Relaxed structures from a DFT study of Ta at the coincidence interface of Mo(110) with two sheets of graphene

They can include metastable forms and reference structures, such as a clean host or a free molecule. Learned potentials proposed many of the starting structures, and made any amorphous part.

A slab (C88Mo96Ta), relaxed in r2SCAN+rVV10 with the first 60 atoms held:
185
Lattice="1.8149 10.2666 0 -9.9819 5.1333 0 0 0 30.06" pbc="T T F"
C -5.473 10.73 9.573
C -4.086 11.024 9.614
C -4.894 8.398 9.722
C -5.863 9.403 9.737
C -6.438 11.729 9.739
C -3.52 8.694 9.757
C -3.122 10.023 9.778
C -3.699 12.345 9.825
C -6.036 13.057 9.795
C -4.665 13.352 9.801
C -5.284 7.086 10
C -2.564 7.698 10.038
C -6.088 4.4 10.061
C -4.325 6.07 10.112
C -2.96 6.374 10.145
C -7.204 9.109 10.107
C -1.772 10.313 10.148
C -7.791 11.437 10.077
C -6.99 14.052 10.092
C -4.173 2.376 10.19
C -4.732 4.732 10.185
C -8.411 5.111 10.191
C -7.046 5.419 10.156
C -6.639 6.76 10.165
C 1.209 7.289 10.248
C -1.184 7.99 10.241
C -8.188 10.099 10.226
C -3.769 3.719 10.337
C -2.386 4.034 10.342
C 0.403 4.657 10.347
C -1.989 5.363 10.343
C -0.193 6.996 10.321
C -8.987 7.451 10.337
C -7.604 7.77 10.289
C -0.783 9.33 10.274
C -1.373 11.651 10.318
C -8.371 13.76 10.276
C -1.795 1.696 10.385
C 0.005 3.324 10.447
C -0.593 5.658 10.414
C -9.383 6.122 10.379
C 0.618 9.624 10.358
C -0.797 0.695 10.466
C -1.396 3.029 10.454
Mo -7.962 4.524 12.526
Mo -5.227 4.489 12.514
Mo -3.43 7.044 12.519
Mo -6.158 7.075 12.505
Mo -7.042 9.609 12.515
Mo -7.939 12.18 12.54
Mo -2.529 12.222 12.537
Mo -1.604 1.899 12.626
Mo -2.489 4.467 12.597
Mo 0.206 4.518 12.61
Mo -8.897 7.095 12.6
Mo -0.707 7.073 12.592
Mo -4.327 9.641 12.594
Mo -1.64 9.649 12.56
Mo 1.114 9.608 12.603
Mo -5.235 12.199 12.588
Ta 0.032 3.201 5.254
C -4.362 9.644 6.478
C -2.987 9.951 6.523
C -5.343 10.65 6.461
C -4.939 11.985 6.5
C -4.766 8.318 6.592
C -2.013 8.949 6.598
C -6.71 10.343 6.569
C -2.586 11.283 6.627
C -7.695 11.354 6.612
C -3.566 12.288 6.611
C -7.293 12.68 6.586
C -5.916 12.985 6.576
C -7.33 4.043 6.729
C -0.06 6.921 6.736
C -3.787 7.314 6.694
C -2.416 7.619 6.674
C -6.133 8.018 6.719
C 0.339 8.246 6.68
C -7.1 9.021 6.722
C -0.639 9.257 6.685
C -8.269 13.69 6.684
C -4.982 3.342 6.778
C -5.96 4.348 6.793
C -5.561 5.678 6.844
C 0.919 5.922 6.761
C -4.185 5.99 6.839
C -1.444 6.617 6.804
C -6.533 6.681 6.85
C -0.241 10.576 6.823
C -1.229 11.584 6.832
C -7.871 15.01 6.826
C -0.683 0.607 6.934
C -3.619 3.646 6.939
C -8.301 5.045 6.855
C -3.214 4.99 6.949
C -7.895 6.364 6.929
C -2.653 2.641 6.982
C 0.526 4.602 7.018
C -1.848 5.304 6.952
C -8.88 7.376 7.049
C -8.472 8.723 6.959
C -0.279 1.934 7.149
C -1.269 2.946 7.124
C -0.858 4.294 7.074
Mo -6.164 3.215 14.708
Mo -3.447 3.212 14.74
Mo -7.05 5.778 14.701
Mo -4.333 5.789 14.698
Mo -2.513 8.336 14.733
Mo 0.204 8.344 14.741
Mo -7.935 8.355 14.732
Mo -5.224 8.352 14.702
Mo -8.848 10.924 14.735
Mo -6.142 10.929 14.714
Mo -3.435 10.903 14.724
Mo -0.723 10.903 14.747
Mo -7.059 13.488 14.734
Mo -0.7 3.216 14.78
Mo -9.772 5.78 14.768
Mo -1.61 5.783 14.76
Mo -1.616 1.932 16.972
Mo -7.956 4.495 16.957
Mo -5.245 4.502 16.955
Mo -2.526 4.503 16.963
Mo 0.214 4.498 16.97
Mo -8.859 7.061 16.963
Mo -6.141 7.063 16.954
Mo -3.431 7.068 16.955
Mo -0.698 7.061 16.969
Mo -7.048 9.631 16.96
Mo -4.335 9.632 16.953
Mo -1.614 9.628 16.967
Mo 1.109 9.633 16.971
Mo -7.958 12.2 16.964
Mo -5.238 12.198 16.955
Mo -2.525 12.2 16.964
Mo -6.149 3.218 19.192
Mo -3.429 3.216 19.193
Mo -0.702 3.215 19.19
Mo -9.775 5.781 19.191
Mo -7.053 5.782 19.192
Mo -4.333 5.782 19.191
Mo -1.611 5.781 19.19
Mo -7.957 8.348 19.193
Mo -5.238 8.346 19.191
Mo -2.519 8.349 19.189
Mo 0.205 8.348 19.196
Mo -8.866 10.914 19.197
Mo -6.144 10.914 19.19
Mo -3.428 10.916 19.191
Mo -0.706 10.916 19.198
Mo -7.052 13.481 19.19
Mo -1.61 1.931 21.426
Mo -7.961 4.5 21.426
Mo -5.241 4.498 21.426
Mo -2.518 4.497 21.426
Mo 0.205 4.499 21.426
Mo -8.869 7.066 21.427
Mo -6.146 7.065 21.425
Mo -3.425 7.063 21.425
Mo -0.703 7.066 21.428
Mo -7.053 9.63 21.426
Mo -4.331 9.631 21.425
Mo -1.61 9.633 21.427
Mo 1.113 9.631 21.428
Mo -7.961 12.197 21.427
Mo -5.24 12.199 21.425
Mo -2.519 12.2 21.426
Mo -6.148 3.216 23.556
Mo -3.425 3.216 23.554
Mo -0.702 3.215 23.555
Mo -9.777 5.782 23.555
Mo -7.055 5.78 23.555
Mo -4.331 5.783 23.555
Mo -1.61 5.781 23.554
Mo -7.961 8.347 23.554
Mo -5.238 8.348 23.556
Mo -2.519 8.35 23.555
Mo 0.205 8.348 23.555
Mo -8.869 10.914 23.554
Mo -6.145 10.914 23.555
Mo -3.426 10.916 23.555
Mo -0.703 10.916 23.554
Mo -7.053 13.481 23.556

A slab (C88Mo96Ta), relaxed in r2SCAN+rVV10 with the first 60 atoms held:
185
Lattice="1.8149 10.2666 0 -9.9819 5.1333 0 0 0 30.06" pbc="T T F"
C -5.473 10.73 9.573
C -4.086 11.024 9.614
C -4.894 8.398 9.722
C -5.863 9.403 9.737
C -6.438 11.729 9.739
C -3.52 8.694 9.757
C -3.122 10.023 9.778
C -3.699 12.345 9.825
C -6.036 13.057 9.795
C -4.665 13.352 9.801
C -5.284 7.086 10
C -2.564 7.698 10.038
C -6.088 4.4 10.061
C -4.325 6.07 10.112
C -2.96 6.374 10.145
C -7.204 9.109 10.107
C -1.772 10.313 10.148
C -7.791 11.437 10.077
C -6.99 14.052 10.092
C -4.173 2.376 10.19
C -4.732 4.732 10.185
C -8.411 5.111 10.191
C -7.046 5.419 10.156
C -6.639 6.76 10.165
C 1.209 7.289 10.248
C -1.184 7.99 10.241
C -8.188 10.099 10.226
C -3.769 3.719 10.337
C -2.386 4.034 10.342
C 0.403 4.657 10.347
C -1.989 5.363 10.343
C -0.193 6.996 10.321
C -8.987 7.451 10.337
C -7.604 7.77 10.289
C -0.783 9.33 10.274
C -1.373 11.651 10.318
C -8.371 13.76 10.276
C -1.795 1.696 10.385
C 0.005 3.324 10.447
C -0.593 5.658 10.414
C -9.383 6.122 10.379
C 0.618 9.624 10.358
C -0.797 0.695 10.466
C -1.396 3.029 10.454
Mo -7.962 4.524 12.526
Mo -5.227 4.489 12.514
Mo -3.43 7.044 12.519
Mo -6.158 7.075 12.505
Mo -7.042 9.609 12.515
Mo -7.939 12.18 12.54
Mo -2.529 12.222 12.537
Mo -1.604 1.899 12.626
Mo -2.489 4.467 12.597
Mo 0.206 4.518 12.61
Mo -8.897 7.095 12.6
Mo -0.707 7.073 12.592
Mo -4.327 9.641 12.594
Mo -1.64 9.649 12.56
Mo 1.114 9.608 12.603
Mo -5.235 12.199 12.588
Ta -6.377 12.018 4.779
C -4.36 9.876 6.457
C -2.996 10.194 6.52
C -5.355 10.89 6.465
C -2.422 7.861 6.641
C -4.768 8.559 6.556
C -2.022 9.192 6.592
C -6.728 10.582 6.629
C -2.594 11.533 6.64
C -7.711 11.588 6.623
C -4.945 12.238 6.575
C 0.887 6.154 6.707
C -1.446 6.856 6.747
C -0.077 7.159 6.698
C -3.792 7.555 6.655
C -6.151 8.253 6.663
C 0.326 8.5 6.697
C -7.132 9.249 6.674
C -0.649 9.502 6.703
C -3.56 12.537 6.655
C -7.303 12.937 6.657
C -5.925 13.233 6.748
C -8.294 13.947 6.74
C -3.048 1.566 6.833
C -4.987 3.589 6.827
C -7.342 4.302 6.81
C -5.97 4.601 6.838
C -5.569 5.926 6.833
C -4.194 6.232 6.806
C -6.548 6.934 6.811
C -8.499 8.955 6.845
C -0.253 10.827 6.839
C -3.622 3.898 6.936
C 0.498 4.833 6.853
C -9.704 4.993 6.886
C -3.221 5.231 6.911
C -8.32 5.299 6.895
C -1.847 5.534 6.891
C -7.919 6.626 6.913
C -0.699 0.864 6.953
C -0.294 2.194 7.02
C -2.646 2.89 6.97
C -1.271 3.197 7.027
C -0.869 4.529 6.962
C -8.9 7.634 6.956
Mo -6.163 3.215 14.708
Mo -3.447 3.212 14.74
Mo -7.05 5.778 14.701
Mo -4.333 5.789 14.698
Mo -2.513 8.337 14.733
Mo 0.204 8.344 14.741
Mo -7.935 8.355 14.732
Mo -5.224 8.352 14.702
Mo -8.848 10.924 14.735
Mo -6.143 10.929 14.714
Mo -3.435 10.903 14.724
Mo -0.723 10.904 14.748
Mo -7.059 13.487 14.734
Mo -0.7 3.216 14.78
Mo -9.772 5.779 14.768
Mo -1.61 5.783 14.761
Mo -1.616 1.932 16.972
Mo -7.956 4.495 16.957
Mo -5.245 4.502 16.955
Mo -2.526 4.503 16.963
Mo 0.214 4.498 16.97
Mo -8.859 7.061 16.963
Mo -6.141 7.063 16.954
Mo -3.431 7.068 16.956
Mo -0.698 7.061 16.969
Mo -7.048 9.631 16.96
Mo -4.335 9.632 16.953
Mo -1.614 9.628 16.967
Mo 1.109 9.633 16.971
Mo -7.957 12.2 16.964
Mo -5.238 12.198 16.955
Mo -2.525 12.2 16.964
Mo -6.149 3.218 19.192
Mo -3.429 3.216 19.193
Mo -0.702 3.215 19.19
Mo -9.775 5.782 19.191
Mo -7.053 5.782 19.192
Mo -4.333 5.782 19.191
Mo -1.611 5.781 19.19
Mo -7.957 8.348 19.193
Mo -5.238 8.347 19.191
Mo -2.519 8.349 19.189
Mo 0.205 8.348 19.196
Mo -8.866 10.914 19.197
Mo -6.144 10.914 19.19
Mo -3.428 10.916 19.191
Mo -0.706 10.916 19.198
Mo -7.052 13.481 19.19
Mo -1.61 1.931 21.426
Mo -7.961 4.5 21.426
Mo -5.24 4.498 21.426
Mo -2.518 4.497 21.426
Mo 0.205 4.499 21.426
Mo -8.869 7.066 21.427
Mo -6.146 7.065 21.425
Mo -3.425 7.063 21.426
Mo -0.703 7.066 21.428
Mo -7.053 9.63 21.426
Mo -4.331 9.631 21.425
Mo -1.61 9.633 21.427
Mo 1.113 9.631 21.428
Mo -7.961 12.197 21.427
Mo -5.24 12.199 21.425
Mo -2.519 12.2 21.426
Mo -6.148 3.216 23.556
Mo -3.425 3.216 23.554
Mo -0.702 3.215 23.555
Mo -9.777 5.782 23.555
Mo -7.055 5.78 23.555
Mo -4.331 5.783 23.555
Mo -1.61 5.782 23.554
Mo -7.961 8.347 23.554
Mo -5.238 8.348 23.556
Mo -2.519 8.35 23.556
Mo 0.205 8.348 23.555
Mo -8.868 10.914 23.554
Mo -6.145 10.915 23.555
Mo -3.426 10.916 23.555
Mo -0.703 10.916 23.554
Mo -7.053 13.481 23.556

A slab (C88Mo96Ta), relaxed in r2SCAN+rVV10 with the first 60 atoms held:
185
Lattice="1.8149 10.2666 0 -9.9819 5.1333 0 0 0 30.06" pbc="T T F"
C -5.473 10.73 9.573
C -4.086 11.024 9.614
C -4.894 8.398 9.722
C -5.863 9.403 9.737
C -6.438 11.729 9.739
C -3.52 8.694 9.757
C -3.122 10.023 9.778
C -3.699 12.345 9.825
C -6.036 13.057 9.795
C -4.665 13.352 9.801
C -5.284 7.086 10
C -2.564 7.698 10.038
C -6.088 4.4 10.061
C -4.325 6.07 10.112
C -2.96 6.374 10.145
C -7.204 9.109 10.107
C -1.772 10.313 10.148
C -7.791 11.437 10.077
C -6.99 14.052 10.092
C -4.173 2.376 10.19
C -4.732 4.732 10.185
C -8.411 5.111 10.191
C -7.046 5.419 10.156
C -6.639 6.76 10.165
C 1.209 7.289 10.248
C -1.184 7.99 10.241
C -8.188 10.099 10.226
C -3.769 3.719 10.337
C -2.386 4.034 10.342
C 0.403 4.657 10.347
C -1.989 5.363 10.343
C -0.193 6.996 10.321
C -8.987 7.451 10.337
C -7.604 7.77 10.289
C -0.783 9.33 10.274
C -1.373 11.651 10.318
C -8.371 13.76 10.276
C -1.795 1.696 10.385
C 0.005 3.324 10.447
C -0.593 5.658 10.414
C -9.383 6.122 10.379
C 0.618 9.624 10.358
C -0.797 0.695 10.466
C -1.396 3.029 10.454
Mo -7.962 4.524 12.526
Mo -5.227 4.489 12.514
Mo -3.43 7.044 12.519
Mo -6.158 7.075 12.505
Mo -7.042 9.609 12.515
Mo -7.939 12.18 12.54
Mo -2.529 12.222 12.537
Mo -1.604 1.899 12.626
Mo -2.489 4.467 12.597
Mo 0.206 4.518 12.61
Mo -8.897 7.095 12.6
Mo -0.707 7.073 12.592
Mo -4.327 9.641 12.594
Mo -1.64 9.649 12.56
Mo 1.114 9.608 12.603
Mo -5.235 12.199 12.588
Ta -2.66 7.484 4.962
C -4.648 9.72 6.496
C -4.24 11.04 6.471
C -6.589 11.739 6.528
C -5.217 12.048 6.494
C -3.658 8.71 6.606
C -6.012 9.407 6.582
C -6.989 10.407 6.594
C -1.877 10.353 6.632
C -2.855 11.35 6.567
C -7.566 12.745 6.62
C -4.813 13.375 6.618
C -4.273 2.405 6.708
C -5.254 3.412 6.721
C -7.604 4.106 6.728
C 1.048 7.306 6.694
C -1.302 8.011 6.747
C -6.412 8.072 6.746
C 0.083 8.311 6.713
C -2.283 9.021 6.705
C -7.163 14.07 6.707
C 0.647 5.968 6.792
C -5.448 7.068 6.792
C -4.064 7.37 6.774
C 0.476 9.637 6.764
C -8.358 10.101 6.772
C -0.508 10.649 6.767
C -8.138 15.074 6.816
C -1.923 1.702 6.892
C -2.906 2.709 6.88
C -4.856 4.731 6.856
C -3.484 5.033 6.938
C -7.206 5.433 6.859
C -5.839 5.742 6.866
C -0.713 5.657 6.914
C -9.554 6.135 6.935
C -8.18 6.44 6.928
C -1.706 6.668 6.877
C -7.776 7.769 6.886
C -8.754 8.776 6.914
C -0.548 2.004 6.987
C -0.142 3.335 7.014
C -2.506 4.033 6.98
C -1.119 4.34 7.017
C -3.084 6.373 6.968
Mo -6.164 3.215 14.708
Mo -3.447 3.212 14.74
Mo -7.05 5.778 14.701
Mo -4.334 5.789 14.698
Mo -2.513 8.336 14.732
Mo 0.204 8.344 14.741
Mo -7.935 8.356 14.732
Mo -5.224 8.352 14.702
Mo -8.848 10.924 14.735
Mo -6.142 10.928 14.714
Mo -3.435 10.903 14.725
Mo -0.723 10.903 14.747
Mo -7.06 13.487 14.734
Mo -0.7 3.216 14.78
Mo -9.772 5.779 14.768
Mo -1.611 5.782 14.76
Mo -1.616 1.932 16.972
Mo -7.956 4.495 16.957
Mo -5.246 4.502 16.955
Mo -2.526 4.503 16.963
Mo 0.214 4.497 16.97
Mo -8.859 7.061 16.963
Mo -6.142 7.063 16.954
Mo -3.431 7.068 16.955
Mo -0.698 7.061 16.969
Mo -7.048 9.631 16.96
Mo -4.335 9.632 16.953
Mo -1.615 9.628 16.967
Mo 1.109 9.633 16.971
Mo -7.958 12.2 16.964
Mo -5.238 12.198 16.955
Mo -2.525 12.2 16.964
Mo -6.149 3.217 19.192
Mo -3.429 3.216 19.193
Mo -0.702 3.215 19.19
Mo -9.775 5.781 19.191
Mo -7.053 5.782 19.192
Mo -4.333 5.781 19.191
Mo -1.611 5.781 19.19
Mo -7.957 8.348 19.193
Mo -5.238 8.346 19.191
Mo -2.52 8.349 19.189
Mo 0.205 8.348 19.196
Mo -8.866 10.914 19.197
Mo -6.144 10.914 19.19
Mo -3.428 10.916 19.191
Mo -0.706 10.915 19.198
Mo -7.053 13.481 19.19
Mo -1.61 1.931 21.426
Mo -7.962 4.5 21.426
Mo -5.241 4.498 21.426
Mo -2.518 4.497 21.426
Mo 0.205 4.499 21.426
Mo -8.869 7.066 21.427
Mo -6.146 7.065 21.425
Mo -3.425 7.063 21.426
Mo -0.703 7.066 21.428
Mo -7.053 9.629 21.426
Mo -4.332 9.631 21.425
Mo -1.611 9.632 21.427
Mo 1.113 9.63 21.428
Mo -7.961 12.197 21.427
Mo -5.24 12.199 21.425
Mo -2.519 12.2 21.426
Mo -6.148 3.216 23.556
Mo -3.425 3.216 23.554
Mo -0.702 3.215 23.555
Mo -9.777 5.782 23.555
Mo -7.055 5.78 23.555
Mo -4.331 5.783 23.555
Mo -1.61 5.781 23.554
Mo -7.961 8.347 23.554
Mo -5.239 8.348 23.556
Mo -2.519 8.349 23.555
Mo 0.205 8.348 23.555
Mo -8.869 10.913 23.554
Mo -6.145 10.914 23.555
Mo -3.426 10.915 23.555
Mo -0.703 10.916 23.554
Mo -7.053 13.48 23.556

A slab (C88Mo96), relaxed in r2SCAN+rVV10 with the first 60 atoms held:
184
Lattice="1.8149 10.2666 0 -9.9819 5.1333 0 0 0 30.06" pbc="T T F"
C -5.473 10.73 9.573
C -4.086 11.024 9.614
C -4.894 8.398 9.722
C -5.863 9.403 9.737
C -6.438 11.729 9.739
C -3.52 8.694 9.757
C -3.122 10.023 9.778
C -3.699 12.345 9.825
C -6.036 13.057 9.795
C -4.665 13.352 9.801
C -5.284 7.086 10
C -2.564 7.698 10.038
C -6.088 4.4 10.061
C -4.325 6.07 10.112
C -2.96 6.374 10.145
C -7.204 9.109 10.107
C -1.772 10.313 10.148
C -7.791 11.437 10.077
C -6.99 14.052 10.092
C -4.173 2.376 10.19
C -4.732 4.732 10.185
C -8.411 5.111 10.191
C -7.046 5.419 10.156
C -6.639 6.76 10.165
C 1.209 7.289 10.248
C -1.184 7.99 10.241
C -8.188 10.099 10.226
C -3.769 3.719 10.337
C -2.386 4.034 10.342
C 0.403 4.657 10.347
C -1.989 5.363 10.343
C -0.193 6.996 10.321
C -8.987 7.451 10.337
C -7.604 7.77 10.289
C -0.783 9.33 10.274
C -1.373 11.651 10.318
C -8.371 13.76 10.276
C -1.795 1.696 10.385
C 0.005 3.324 10.447
C -0.593 5.658 10.414
C -9.383 6.122 10.379
C 0.618 9.624 10.358
C -0.797 0.695 10.466
C -1.396 3.029 10.454
Mo -7.962 4.524 12.526
Mo -5.227 4.489 12.514
Mo -3.43 7.044 12.519
Mo -6.158 7.075 12.505
Mo -7.042 9.609 12.515
Mo -7.939 12.18 12.54
Mo -2.529 12.222 12.537
Mo -1.604 1.899 12.626
Mo -2.489 4.467 12.597
Mo 0.206 4.518 12.61
Mo -8.897 7.095 12.6
Mo -0.707 7.073 12.592
Mo -4.327 9.641 12.594
Mo -1.64 9.649 12.56
Mo 1.114 9.608 12.603
Mo -5.235 12.199 12.588
C -4.705 9.744 6.5
C -4.301 11.075 6.487
C -5.282 12.082 6.522
C -3.726 8.738 6.569
C -2.352 9.045 6.603
C -6.079 9.438 6.587
C -7.059 10.444 6.61
C -1.949 10.376 6.63
C -2.928 11.382 6.585
C -6.657 11.774 6.556
C -7.634 12.78 6.649
C -4.881 13.408 6.643
C -4.344 2.44 6.726
C -5.323 3.445 6.734
C -7.673 4.145 6.747
C 0.976 7.339 6.712
C -4.127 7.413 6.694
C -1.375 8.04 6.699
C -6.478 8.114 6.736
C -0.002 8.346 6.722
C -7.232 14.107 6.735
C -4.923 4.772 6.833
C -5.9 5.78 6.832
C 0.575 6.012 6.789
C -3.15 6.409 6.804
C -1.776 6.713 6.794
C -5.499 7.108 6.759
C 0.399 9.675 6.776
C -8.426 10.14 6.774
C -0.581 10.68 6.775
C -8.21 15.111 6.837
C -1.996 1.739 6.901
C -2.976 2.744 6.882
C -2.574 4.074 6.946
C -3.551 5.081 6.883
C -7.272 5.471 6.852
C -0.797 5.709 6.877
C -9.623 6.171 6.944
C -8.249 6.478 6.925
C -7.846 7.809 6.88
C -8.826 8.814 6.906
C -0.622 2.044 6.986
C -0.218 3.375 6.995
C -1.199 4.381 6.971
Mo -6.164 3.215 14.708
Mo -3.447 3.212 14.74
Mo -7.05 5.778 14.701
Mo -4.333 5.79 14.698
Mo -2.513 8.336 14.733
Mo 0.204 8.344 14.741
Mo -7.935 8.356 14.732
Mo -5.224 8.353 14.702
Mo -8.848 10.924 14.735
Mo -6.143 10.929 14.715
Mo -3.435 10.903 14.725
Mo -0.724 10.904 14.748
Mo -7.06 13.488 14.735
Mo -0.7 3.216 14.781
Mo -9.772 5.78 14.768
Mo -1.611 5.783 14.761
Mo -1.617 1.933 16.973
Mo -7.956 4.496 16.958
Mo -5.246 4.503 16.956
Mo -2.527 4.504 16.964
Mo 0.213 4.498 16.97
Mo -8.859 7.062 16.964
Mo -6.142 7.064 16.955
Mo -3.431 7.069 16.956
Mo -0.698 7.062 16.97
Mo -7.048 9.632 16.961
Mo -4.335 9.633 16.954
Mo -1.615 9.629 16.967
Mo 1.109 9.634 16.972
Mo -7.958 12.201 16.965
Mo -5.238 12.199 16.955
Mo -2.525 12.201 16.965
Mo -6.149 3.219 19.193
Mo -3.429 3.217 19.194
Mo -0.702 3.216 19.191
Mo -9.776 5.783 19.192
Mo -7.054 5.783 19.193
Mo -4.333 5.783 19.192
Mo -1.611 5.783 19.191
Mo -7.958 8.349 19.194
Mo -5.238 8.348 19.192
Mo -2.52 8.35 19.19
Mo 0.205 8.349 19.198
Mo -8.866 10.915 19.198
Mo -6.144 10.915 19.191
Mo -3.429 10.917 19.192
Mo -0.706 10.917 19.199
Mo -7.053 13.482 19.191
Mo -1.61 1.933 21.427
Mo -7.962 4.502 21.428
Mo -5.241 4.5 21.427
Mo -2.518 4.499 21.428
Mo 0.205 4.5 21.427
Mo -8.87 7.067 21.428
Mo -6.146 7.066 21.427
Mo -3.426 7.065 21.427
Mo -0.704 7.067 21.429
Mo -7.054 9.631 21.427
Mo -4.332 9.633 21.426
Mo -1.611 9.634 21.429
Mo 1.113 9.632 21.429
Mo -7.962 12.199 21.429
Mo -5.241 12.2 21.426
Mo -2.519 12.202 21.428
Mo -6.148 3.217 23.558
Mo -3.426 3.218 23.556
Mo -0.703 3.217 23.557
Mo -9.778 5.784 23.556
Mo -7.056 5.782 23.557
Mo -4.332 5.785 23.557
Mo -1.61 5.783 23.556
Mo -7.962 8.349 23.555
Mo -5.239 8.349 23.557
Mo 0.205 8.35 23.556
Mo -2.519 8.351 23.557
Mo -8.869 10.915 23.555
Mo -6.146 10.916 23.556
Mo -3.427 10.917 23.556
Mo -0.704 10.918 23.556
Mo -7.053 13.482 23.557

A slab (C88Mo96), relaxed in r2SCAN+rVV10 with the first 60 atoms held:
184
Lattice="1.8149 10.2666 0 -9.9819 5.1333 0 0 0 30.06" pbc="T T F"
C -5.473 10.73 9.573
C -4.086 11.024 9.614
C -4.894 8.398 9.722
C -5.863 9.403 9.737
C -6.438 11.729 9.739
C -3.52 8.694 9.757
C -3.122 10.023 9.778
C -3.699 12.345 9.825
C -6.036 13.057 9.795
C -4.665 13.352 9.801
C -5.284 7.086 10
C -2.564 7.698 10.038
C -6.088 4.4 10.061
C -4.325 6.07 10.112
C -2.96 6.374 10.145
C -7.204 9.109 10.107
C -1.772 10.313 10.148
C -7.791 11.437 10.077
C -6.99 14.052 10.092
C -4.173 2.376 10.19
C -4.732 4.732 10.185
C -8.411 5.111 10.191
C -7.046 5.419 10.156
C -6.639 6.76 10.165
C 1.209 7.289 10.248
C -1.184 7.99 10.241
C -8.188 10.099 10.226
C -3.769 3.719 10.337
C -2.386 4.034 10.342
C 0.403 4.657 10.347
C -1.989 5.363 10.343
C -0.193 6.996 10.321
C -8.987 7.451 10.337
C -7.604 7.77 10.289
C -0.783 9.33 10.274
C -1.373 11.651 10.318
C -8.371 13.76 10.276
C -1.795 1.696 10.385
C 0.005 3.324 10.447
C -0.593 5.658 10.414
C -9.383 6.122 10.379
C 0.618 9.624 10.358
C -0.797 0.695 10.466
C -1.396 3.029 10.454
Mo -7.962 4.524 12.526
Mo -5.227 4.489 12.514
Mo -3.43 7.044 12.519
Mo -6.158 7.075 12.505
Mo -7.042 9.609 12.515
Mo -7.939 12.18 12.54
Mo -2.529 12.222 12.537
Mo -1.604 1.899 12.626
Mo -2.489 4.467 12.597
Mo 0.206 4.518 12.61
Mo -8.897 7.095 12.6
Mo -0.707 7.073 12.592
Mo -4.327 9.641 12.594
Mo -1.64 9.649 12.56
Mo 1.114 9.608 12.603
Mo -5.235 12.199 12.588
C -3.983 9.142 6.533
C -4.963 10.148 6.483
C -4.559 11.48 6.499
C -4.384 7.816 6.643
C -2.608 9.45 6.584
C -6.337 9.841 6.564
C -7.316 10.848 6.606
C -2.207 10.78 6.638
C -3.186 11.786 6.601
C -6.914 12.178 6.583
C -5.539 12.486 6.555
C -4.602 2.843 6.744
C -5.757 7.511 6.716
C 0.719 7.744 6.723
C -1.632 8.445 6.676
C -6.736 8.517 6.701
C -0.259 8.751 6.731
C -7.89 13.183 6.687
C -5.138 13.811 6.679
C -5.581 3.849 6.752
C -7.93 4.548 6.785
C -5.18 5.177 6.822
C -3.808 5.485 6.849
C -1.055 6.112 6.84
C -6.157 6.185 6.814
C 0.318 6.416 6.771
C -3.407 6.812 6.753
C -2.034 7.117 6.75
C 0.141 10.078 6.804
C -8.684 10.543 6.756
C -0.839 11.084 6.797
C -7.489 14.51 6.782
C -2.254 2.143 6.916
C -3.234 3.149 6.887
C -2.831 4.479 6.925
C -1.456 4.785 6.94
C -7.529 5.876 6.861
C -8.506 6.883 6.925
C -8.104 8.212 6.856
C -9.084 9.218 6.88
C 1.515 10.381 6.875
C 0.101 1.442 6.962
C -0.879 2.449 6.991
C -0.476 3.779 6.976
Mo -6.164 3.215 14.708
Mo -3.447 3.212 14.74
Mo -7.05 5.778 14.701
Mo -4.333 5.789 14.697
Mo -2.513 8.336 14.732
Mo 0.204 8.344 14.74
Mo -7.935 8.355 14.732
Mo -5.224 8.352 14.702
Mo -8.848 10.924 14.735
Mo -6.142 10.929 14.714
Mo -3.435 10.903 14.724
Mo -0.723 10.903 14.747
Mo -7.059 13.487 14.734
Mo -0.7 3.216 14.78
Mo -9.772 5.779 14.768
Mo -1.611 5.782 14.76
Mo -1.616 1.932 16.972
Mo -7.956 4.495 16.957
Mo -5.245 4.502 16.955
Mo -2.526 4.503 16.963
Mo 0.214 4.498 16.969
Mo -8.859 7.061 16.963
Mo -6.141 7.063 16.954
Mo -3.431 7.068 16.955
Mo -0.698 7.061 16.969
Mo -7.048 9.631 16.96
Mo -4.335 9.632 16.952
Mo -1.614 9.628 16.966
Mo 1.109 9.633 16.971
Mo -7.957 12.2 16.964
Mo -5.238 12.198 16.954
Mo -2.525 12.2 16.964
Mo -6.149 3.218 19.192
Mo -3.429 3.216 19.193
Mo -0.702 3.215 19.19
Mo -9.775 5.781 19.191
Mo -7.053 5.782 19.191
Mo -4.333 5.782 19.191
Mo -1.611 5.781 19.19
Mo -7.957 8.348 19.193
Mo -5.238 8.346 19.191
Mo -2.519 8.349 19.189
Mo 0.205 8.348 19.196
Mo -8.866 10.914 19.196
Mo -6.144 10.914 19.19
Mo -3.428 10.916 19.191
Mo -0.706 10.916 19.197
Mo -7.052 13.481 19.19
Mo -1.61 1.931 21.426
Mo -7.961 4.5 21.426
Mo -5.24 4.498 21.425
Mo -2.517 4.497 21.426
Mo 0.205 4.499 21.425
Mo -8.869 7.066 21.426
Mo -6.146 7.065 21.425
Mo -3.425 7.063 21.425
Mo -0.703 7.066 21.427
Mo -7.053 9.63 21.425
Mo -4.331 9.631 21.424
Mo -1.61 9.633 21.427
Mo 1.114 9.631 21.427
Mo -7.961 12.197 21.427
Mo -5.24 12.199 21.425
Mo -2.519 12.2 21.426
Mo -6.148 3.216 23.556
Mo -3.425 3.216 23.554
Mo -0.702 3.215 23.555
Mo -9.777 5.782 23.554
Mo -7.055 5.78 23.555
Mo -4.331 5.783 23.555
Mo -1.61 5.781 23.554
Mo -7.961 8.347 23.553
Mo -5.238 8.348 23.555
Mo -2.519 8.35 23.555
Mo 0.205 8.348 23.554
Mo -8.868 10.914 23.553
Mo -6.145 10.914 23.554
Mo -3.426 10.916 23.555
Mo -0.703 10.916 23.554
Mo -7.053 13.481 23.555
